Calculated properties

1. initially clean m-HfO2(-111) with an adsorbed HF density of 1.5 × 10¹⁴ cm⁻², 1.31 nm² cell: rev-vdW-DF2//r2SCAN+rVV10 change in the vacuum level from the unmodified surface, with potentials aligned deep in the slab -0.03 eV
2. restructured a-Si3N4 with NH2 and NH groups after adsorption of 1.7 HF molecules per nm², 1.16 nm² cell: HSE06//r2SCAN+rVV10 (remark: a rebuilt layer, which a real surface needn't reach; one patch of a glass that a learned potential made) change in the vacuum level from the unmodified surface, with potentials aligned deep in the slab -0.06 eV
3. Si(111), with one Cl on each top Si atom, after adsorbing 1.7 Cl per nm², 1.15 nm² cell: rev-vdW-DF2//r2SCAN+rVV10 (remark: a rebuilt layer, which a real surface needn't reach; r2SCAN+rVV10 missed its lab check on level shifts) change in the vacuum level from the unmodified surface, with potentials aligned deep in the slab 0.17 eV